DFT results

[PBE0-D3(BJ)//ωB97X-D3(BJ)] reaction GeHI2(g) + e⁻ → GeHI⁺(g) + I(g) + 2e⁻ (remark: not checked against measurements): thermochemical onset at 0 K = 10.42 eV
[r²SCAN] amorphous In-Ga-Zn oxide (In:Ga:Zn = 2:1:3), O atom (bonded to 2 In and 2 Zn; 3.06 Å from the defect) at an O vacancy holding one H (charge -1; as H on metal; the missing O was bonded to 1 In, 2 Ga and 1 Zn; nearest metals Ga at 1.3 Å, In at 1.7 Å, Zn at 2.7 Å, Ga at 3.1 Å and Zn at 3.3 Å) (remark: such values missed their lab check; a learned potential made the glass; metals trap two of the electrons, and in HSE06 such forms are almost never as stable as charge +1; the sign means little, as η is near 1): C_Q(¹⁷O) = -1.99 MHz, quadrupolar asymmetry parameter η_Q = 0.93
[HSE06 on r²SCAN+rVV10 geometries] rutile TiO2 with 1 Be_Ti and 1 V_O per 8-f.u. cell, most stable arrangement identified, P1 cell fully relaxed at 0 GPa (remark: not checked against measurements): calculated VBM–CBM gap = 4.0 eV
[B3LYP-D4/C-PCM] transition state in the aqueous oxidation of the Si-Si bond of SiH3-SiH3 (a cluster model of silicon) by H2O2 with HF, 3 further explicit waters, etchant at 1 mol/L, its parts already together, one-step oxidation; at this point: 2 Si-O bonds form, Si-Si breaks, O-O breaks and 4 H transfers: interatomic distance r(Si-Si) for the bond to the departing group = 2.443 angstrom, absolute value of the imaginary frequency = 543 cm-1, Si···O distance for the bond being formed = 1.818 angstrom, angle between the forming bond and the leaving-group bond = 73 degrees
[GGA-PBEsol] N at the coincidence interface of Mo(110) with TiN(001), one solute atom per 0.84 nm², matched at 12:10 surface cells, rotated by 26.2°, TiN strained by -1.9% and -4.1% (remark: the same calculation in r2SCAN missed its lab check; an idealized interface, with no sites tried inside the TiN; the fracture surfaces are metastable): change in ideal work of separation per segregant atom, Rice-Wang thermodynamic model, segregant on the TiN fracture surface (negative if embrittling) = 3.03 eV
[rev-vdW-DF2] CH2C(CH)CH2 adsorbed on Al-terminated θ-CuAl2(001) (remark: this method missed its lab check; the surface itself rearranges): formation energy ΔE_f with respect to gaseous CH4 and H2 = 3.32 eV
[r²SCAN+rVV10] SiH2(NMe2)2 adsorbed on bare Cu(111), coverage 1.14 per nm², intact: shortest interfacial Si-Cu bond, adsorbate Si to substrate Cu = 2.33 angstrom, shortest interfacial N-Cu bond, adsorbate N to substrate Cu = 2.23 angstrom, shortest interfacial H-Cu bond, adsorbate H to substrate Cu = 1.64 angstrom, largest change in Si-H bond length on adsorption = 0.139 angstrom, largest change in Si-N bond length on adsorption = 0.077 angstrom, largest change in C-N bond length on adsorption = 0.024 angstrom
[r²SCAN+rVV10] isolated slab with 2 metal-atom layers built from bulk Fm-3m HfO2 in the (111) orientation, clean slab (remark: not checked against measurements): surface excess stress parallel to the cell edge of length 7.13 Å (positive values indicate tension) = 5.75 N/m, diagonal component of the surface stress tensor perpendicular to the 7.13 Å lattice vector (tension taken as positive) = 5.74 N/m, shear surface stress along the 7.13 Å cell edge (absolute value) = 0.00 N/m
[PBEsol + Boltzmann transport with a constant mean free path] Rh2Al9 (space group P2_1/c, monoclinic), crystal structure from r²SCAN, cell edges a, b, c in order of increasing length (remark: the same calculation in r2SCAN missed its lab check): apparent carrier concentration from the magnitude of the mean Hall coefficient at 295 K = 1.30 ×10²² cm⁻³, Hall mobility at 295 K divided by the mean free path in nm = 1.90 cm²/Vs
[optB88-vdW//rev-vdW-DF2] surface reaction CH3_ads → CH2_ads + H_ads on CoAl(110), Al/Co termination (remark: not checked against measurements): reaction energy with each species adsorbed separately = -0.01 eV
[GGA-PBEsol] polar Pca2₁ phase of HfO2 with 3.12 cat.% La and 3.12 cat.% Nb, fully relaxed, one Hf30LaNbO64 special quasirandom structure (SQS), single-domain, x_1 along the long axis and x_3 along P, with P referenced to fluorite (remark: not checked against measurements): stiffness matrix element C11 = 368 GPa, stiffness matrix element C22 = 389 GPa, stiffness matrix element C33 = 374 GPa, stiffness matrix element C23 = 131 GPa, stiffness matrix element C13 = 113 GPa, stiffness matrix element C12 = 147 GPa
[harmonic transition-state theory on rev-vdW-DF2] surface reaction COOH_ads → CO2_ads + H_ads on single-crystal Mo(111) (remark: this method missed its lab check on barriers): lg(k_fwd/s⁻¹) at 200 °C = 9.7, lg(k_fwd/s⁻¹) at 300 °C = 10.3, lg(k_fwd/s⁻¹) at 400 °C = 10.7, base-10 logarithm of the per-site reverse rate constant in s⁻¹ at 300 °C and unit coverages = -0.1
[ωB97X-D3(BJ)] precomplex for the vapor-phase addition of Si(OCH3)3(CH2CH2CH3) to cyclic OSiH2OSiH2 forming Si(OCH3)2(CH2CH2CH3)(OSiH2OSiH2OCH3), singlet; second reactant: a molecular model of a siloxane ring of two Si; surface modeled: silica: entropy change from the isolated reactants at 298 K and 1 bar = -173.1 J/(mol K), overall charge on the first reactant's atoms by Hirshfeld (stockholder) partitioning = 0.18 e
[binary-encounter-Bethe (BEB) theory on Hartree-Fock orbitals with an ωB97M-V threshold] gaseous NiClBr, name: bromochloronickel (remark: not checked against measurements; Hartree-Fock's electronic state may differ from DFT's): total electron-impact ionization cross section at 100 eV = 9.41 Å², total electron-impact ionization cross section at 200 eV = 7.49 Å², total electron-impact ionization cross section at 500 eV = 4.52 Å², total electron-impact ionization cross section at 1000 eV = 2.80 Å²
[r²SCAN+rVV10] amorphous WO3 with an OH density of 4.1 nm⁻², as a model of native W oxide, tris(acetylacetonato)ruthenium adsorbed, 1.46 nm² supercell (remark: one patch of a glass that a learned potential made): Δμ_z of the cell on adsorption, with z along the outward normal and positive meaning positive end outward = 0.89 e Å, zero-point vibrational energy correction to E_ads = 0.03 eV, adsorption entropy from harmonic vibrational frequencies at 250 °C and 1 bar = -230 J/(mol K)
[PBEsol on HSE06 geometries] zincblende indium phosphide, vacancy–vacancy complex (V(In)–V(P)), charge -1, spin 1/2, about C3v symmetry, nucleus: In with 3 P at 2.53 to 2.54 Å, with the most spin, mean of 3 alike (remark: this charge is never the stable one; the isotropic part lacks core polarization): isotropic part of the ¹¹⁵In hyperfine interaction = 285 MHz, anisotropic ¹¹⁵In hyperfine interaction constant b (A∥ = a + 2b) = 50.7 MHz